Simulation summary

Within r2SCAN+rVV10 shifted to the HSE06 gap, LiInI4 (P21/c) is found to have a refractive index in the long-wavelength limit of 2.09, a high-frequency relative permittivity of 4.35, an optical constant n at 589 nm of 2.19, a long-wavelength birefringence of 0.084, a birefringence at a wavelength of 589 nm of 0.102 and a constringence of 13. Within r2SCAN shifted to the HSE06 gap with spin–orbit coupling, tetragonal CsPb2Cl5 (I4/mcm) is found to have a refractive index in the long-wavelength limit of 2.04, a high-frequency relative permittivity of 4.14, an optical constant n at 589 nm of 2.11, a long-wavelength birefringence of 0.071, a birefringence at a wavelength of 589 nm of 0.085 and a constringence of 18. Within r2SCAN shifted to the HSE06 gap, orthorhombic HLi2SbSr (Cmcm) is found to have a refractive index in the long-wavelength limit of 2.68, a high-frequency relative permittivity of 7.20, an optical constant n at 589 nm of 3.17, a long-wavelength birefringence of 0.114, a birefringence at a wavelength of 589 nm of 0.315 and a threshold energy for direct absorption of 1 per micrometer of 1.98 eV. monoclinic samarium platinum fluoride SmPtF7 (P21/c) was studied in r2SCAN shifted to the HSE06 gap, where its refractive index in the long-wavelength limit equals 1.62, its high-frequency relative permittivity equals 2.61, its optical constant n at 589 nm equals 1.63, its long-wavelength birefringence equals 0.013, its birefringence at a wavelength of 589 nm equals 0.014 and its constringence equals 49. Within r2SCAN shifted to the HSE06 gap, orthorhombic gallium oxide GaO (Immm) is found to have a refractive index in the long-wavelength limit of 2.05, a high-frequency relative permittivity of 4.22, an optical constant n at 589 nm of 2.13, a long-wavelength birefringence of 0.120, a birefringence at a wavelength of 589 nm of 0.169 and a constringence of 19. C9H13Cl2CoNS2 (P-1) was studied in r2SCAN+rVV10 shifted to the HSE06 gap, where its refractive index in the long-wavelength limit equals 1.75, its high-frequency relative permittivity equals 3.07, its optical constant n at 589 nm equals 1.78, its long-wavelength birefringence equals 0.090, its birefringence at a wavelength of 589 nm equals 0.097 and its constringence equals 36. monoclinic CaO4Se (P21/c) was studied in r2SCAN shifted to the HSE06 gap, where its refractive index in the long-wavelength limit equals 1.69, its high-frequency relative permittivity equals 2.87, its optical constant n at 589 nm equals 1.71, its long-wavelength birefringence equals 0.048, its birefringence at a wavelength of 589 nm equals 0.050 and its constringence equals 56. Within r2SCAN shifted to the HSE06 gap, tetragonal silver copper platinum fluoride AgCuPtF6 (P42nm) is found to have a refractive index in the long-wavelength limit of 2.74, a high-frequency relative permittivity of 7.49, an optical constant n at 589 nm of 2.74, a long-wavelength birefringence of 0.384, a birefringence at a wavelength of 589 nm of 0.516 and a threshold energy for direct absorption of 1 per micrometer of 1.39 eV. KMgUCl6 (P-31c) was studied in r2SCAN+U shifted to the HSE06 gap, where its refractive index in the long-wavelength limit equals 1.67, its high-frequency relative permittivity equals 2.79, its optical constant n at 589 nm equals 1.71, its long-wavelength birefringence equals 0.033, its birefringence at a wavelength of 589 nm equals 0.039 and its constringence equals 23. Within r2SCAN+rVV10 shifted to the HSE06 gap, monoclinic GeK2Te4U (P2/m) is found to have a refractive index in the long-wavelength limit of 2.78, a high-frequency relative permittivity of 7.74, an optical constant n at 589 nm of 3.34, a long-wavelength birefringence of 0.410, a birefringence at a wavelength of 589 nm of 1.023 and a threshold energy for direct absorption of 1 per micrometer of 1.94 eV. Within r2SCAN shifted to the HSE06 gap, tetragonal calcium chromium oxide CaCrO4 (I41/amd) is found to have a refractive index in the long-wavelength limit of 2.05, a high-frequency relative permittivity of 4.21, an optical constant n at 589 nm of 2.13, a long-wavelength birefringence of 0.113, a birefringence at a wavelength of 589 nm of 0.122 and a constringence of 17. Within r2SCAN+rVV10 shifted to the HSE06 gap, monoclinic C12H14CdCl2N2 (P21/c) is found to have a refractive index in the long-wavelength limit of 1.76, a high-frequency relative permittivity of 3.10, an optical constant n at 589 nm of 1.80, a long-wavelength birefringence of 0.257, a birefringence at a wavelength of 589 nm of 0.283 and a constringence of 30. monoclinic strontium tin vanadium oxide SrSnV2O8 (C2/c) was studied in r2SCAN shifted to the HSE06 gap, where its refractive index in the long-wavelength limit equals 1.91, its high-frequency relative permittivity equals 3.65, its optical constant n at 589 nm equals 1.96, its long-wavelength birefringence equals 0.091, its birefringence at a wavelength of 589 nm equals 0.096 and its constringence equals 29. PbCoPaO5 (C2/c) was studied in r2SCAN+U shifted to the HSE06 gap, where its refractive index in the long-wavelength limit equals 2.17, its high-frequency relative permittivity equals 4.70, its optical constant n at 589 nm equals 2.26, its long-wavelength birefringence equals 0.121, its birefringence at a wavelength of 589 nm equals 0.135 and its constringence equals 14. Within r2SCAN+rVV10 shifted to the HSE06 gap, orthorhombic AsBaNa3Sb2Sr2 (Amm2) is found to have a refractive index in the long-wavelength limit of 2.84, a high-frequency relative permittivity of 8.04, an optical constant n at 589 nm of 3.65, a long-wavelength birefringence of 0.012, a birefringence at a wavelength of 589 nm of 0.207 and a threshold energy for direct absorption of 1 per micrometer of 1.68 eV. Within r2SCAN shifted to the HSE06 gap, tetragonal silver bismuth fluoride Ag5BiF8 (I-4m2) is found to have a refractive index in the long-wavelength limit of 1.86, a high-frequency relative permittivity of 3.47, an optical constant n at 589 nm of 1.92, a long-wavelength birefringence of 0.028, a birefringence at a wavelength of 589 nm of 0.035 and a constringence of 19.